Within HSE12s, a (10-10)-oriented hexagonal Al₆Sc₂Y surface (P6/mmm) (thickness t = 6.7 Å) is found to have a computed VBM–CBM gap of 0.00 eV. Hf substituting for Zr (6-fold site) in Zr3Ge2 (P4/mbm) (8.33% Hf) was studied in DFT (r2SCAN), where its DOS within ~0.4 eV of EF equals 0.682 states/eV per atom. Within hybrid DFT (HSE06), a P dopant on a S site (site 4 of 4) in triclinic Pb₆MgS₇ (P-1) (site fraction 1/14) (remark: doubtful: it includes the strain energy of another functional's geometry) is found to have a substitutional energy of 2.29 eV. Within DFT (r2SCAN), the (001) surface of Ti5VGa6 (Immm) (11.7 Å film) is found to have a DOS within ~0.2 eV of EF of 0.687 states/eV per atom. Within DFT (r2SCAN), a (100)-oriented tetragonal Ga₃Rh surface (P4₂/mnm) (thickness t = 9.7 Å) is found to have a computed VBM–CBM gap of 0.00 eV. Within r2SCAN+D3(BJ), orthorhombic ordered TaMo₀.₅W₀.₅S₄ (Pmm2) is found to have a volume of 18.7 A^3/atom. Within DFT (r2SCAN), an Al dopant on a Zn site (site 2 of 2) in tetragonal ordered Mg₀.₂Zn₀.₈Rh (P4/mmm) (site fraction 1/16) is found to have a substitutional energy of -1.74 eV. A Cd dopant on a Cu site in chalcopyrite InCuTe₂ (site fraction 1/8) was studied in DFT (r2SCAN), where its lattice constant a equals 6.302 Å, its cell parameter along the c axis equals 12.58 Å, its average distance from the impurity site to the 4 nearest atoms equals 2.829 Å and its per-atom volume change ΔV/V0 equals 2.978 %. A neutral vacant Ga site (site 2 of 8) in monoclinic ordered GaAs₀.₈₇₅Sb₀.₁₂₅ (Pm) (32-atom host supercell) was studied in DFT-PBEsol (remark: doubtful), where its total spin moment per cell equals 0.154 μ_B and its maximum spin magnetic moment on a single atom equals 0.023 μ_B. Within vdW-DF-cx, neutral S on the Se site (site 1 of 3) in monoclinic W₃TaS₅Se₃ (Cm) (24-atom host supercell) is found to have a DOS within ~0.4 eV of EF of 0.260 states/eV per atom. tetragonal SnAu₂Sr₃ (P4/mmm) was studied in hybrid DFT (HSE06), where its DOS within ~0.2 eV of EF equals 0.465 states/eV per atom. Within DFT-PBEsol, the (100) surface of SrMg2Zn2 (I4/mmm) (8.8 Å film) is found to have a DOS within ~0.2 eV of EF of 0.706 states/eV per atom.